Q: What does vdW-DF2 give for a neutral Mg vacancy in BaMg2S3 (Immm) (30-atom cell, from the pure elements)?
A: The ΔEf is 5.09 eV.

Task: estimate the r²SCAN result for a neutral Y-on-Al antisite in YAlSn2 (P4/mmm) (32-atom cell, from the pure elements) (remark: doubtful).
Answer: ΔEf -1.11 eV

Q: What does HSE06 give for a neutral Si_Pd center in Ba2Pd6SiAs (R-3m) (30-atom cell, from the pure elements) (remark: doubtful: it includes the strain energy of another functional's geometry)?
A: The ΔEf is 1.22 eV.

Task: estimate the GGA-PBEsol result for a neutral Al vacancy (site 1 of 3) in Ba2Al4Si3Ge (P-4m2) (30-atom cell, from the pure elements).
Answer: ΔEf 0.13 eV

Q: What does r2SCAN+SOC give for a neutral Ag-on-Ca antisite in Ca2AgGa3Al4 (P-4m2) (30-atom cell, from the pure elements) (remark: doubtful: it includes the strain energy of another functional's geometry)?
A: The ΔEf is 2.59 eV.

Task: estimate the GGA-PBEsol result for a neutral Sb_Sr center (site 1 of 2) in Sr8BiSb5 (I-4) (28-atom cell, from the pure elements).
Answer: ΔEf 1.78 eV

Q: What does r²SCAN give for a neutral V_Ti center (site 1 of 2) in Ti3ZnO (Cmcm) (30-atom cell, from the pure elements)?
A: The ΔEf is 2.39 eV.

Task: estimate the HSE06 result for a neutral Li_i center in GaAlS3 (Pnma) (40-atom cell, from the pure elements) (remark: doubtful: it includes the strain energy of another functional's geometry).
Answer: ΔEf -0.02 eV

Q: What does TPSS give for a neutral Mg interstitial in Mg7Al (I4/mmm) (40-atom cell, Al-rich) (remark: doubtful: it includes the strain energy of another functional's geometry)?
A: The ΔEf is 1.80 eV.

Q: What does HSE06 give for a neutral Li_i center in KLiZnTe2 (I-4m2) (25-atom cell, from the pure elements) (remark: doubtful: it includes the strain energy of another functional's geometry)?
A: The ΔEf is 1.18 eV.

Q: What does r²SCAN give for a neutral O vacancy (site 4 of 4) in MgSiO3 (Imm2) (30-atom cell, from the pure elements)?
A: The ΔEf is 6.73 eV.

Task: estimate the GGA-PBEsol result for a neutral V_Al center (site 1 of 3) in Y2Au3Al4Sn (P-4m2) (40-atom cell, from the pure elements).
Answer: ΔEf 2.36 eV

Q: What does GGA-PBEsol give for a neutral Y vacancy (next to 8 Ni and 6 Y) in Y3Ni2Zn (P4/mmm) (24-atom cell, from the pure elements)?
A: The ΔEf is 2.32 eV.

Task: estimate the r²SCAN result for a neutral Mn_Te center in MnNiSTe (R3m) (28-atom cell, from the pure elements) (remark: doubtful: it includes the strain energy of another functional's geometry).
Answer: ΔEf 1.38 eV

Task: estimate the r²SCAN result for a neutral O_i center in silver potassium carbonate (Pcca) (24-atom cell, from the pure elements).
Answer: ΔEf 1.75 eV

Task: estimate the r²SCAN result for a neutral B_i center in Ga3Al4BN8 (Cm) (48-atom cell, from the pure elements).
Answer: ΔEf 3.68 eV

Q: What does SevenNet-0 (machine-learned potential) give for a neutral v_V center in Ta4VN5 (P-6m2) (40-atom cell, from the pure elements)?
A: The ΔEf is 1.99 eV.

Task: estimate the r2SCAN+SOC result for a neutral V_Ir center in CaYIr2Ga (C2) (35-atom cell, from the pure elements) (remark: doubtful: it includes the strain energy of another functional's geometry).
Answer: ΔEf 1.77 eV

Task: estimate the MACE-MPA-0 (machine-learned potential) result for a neutral V_Pb center (site 1 of 3) in Pb3SnSSe3 (Pmm2) (32-atom cell, from the pure elements).
Answer: ΔEf 1.22 eV

Q: What does r2SCAN+D3(BJ)-ATM give for a neutral Hg_Zn center (site 1 of 5) in HgZn5Se6 (P1) (24-atom cell, from the pure elements)?
A: The ΔEf is 1.29 eV.

Task: estimate the r²SCAN result for a neutral V_Sn center in MgSc2Pd4Sn (R-3m) (32-atom cell, from the pure elements).
Answer: ΔEf 2.75 eV

Task: estimate the vdW-DF3-opt2 result for a neutral F_i center in ordered In0.5Al0.5P (Cm) (36-atom cell, from the pure elements) (remark: doubtful: it includes the strain energy of another functional's geometry).
Answer: ΔEf -2.28 eV

Q: What does LDA give for a neutral As vacancy (site 1 of 3) in Ga7As5Sb2 (Imm2) (28-atom cell, from the pure elements) (remark: doubtful: it includes the strain energy of another functional's geometry)?
A: The ΔEf is 3.11 eV.

Task: estimate the r²SCAN result for a neutral V_Ni center (site 1 of 2) in Ni2AuCu (I-4m2) (32-atom cell, from the pure elements).
Answer: ΔEf 0.56 eV